DFT results

Task: estimate the GW (G0W0 from PBEsol) result for Sr2OTe [P4/nmm].
Answer: computed band gap 3.18 eV